DFT results

- ordered Hf$_{0.25}$Ti$_{0.75}$O$_2$ (space group C222), In$_{Ti}$ defect (site 1 of 2), 1 of 9 replaced: r2SCAN net spin magnetization integrated over the cell 1 Bohr magnetons, maximum local spin moment 0.543 Bohr magnetons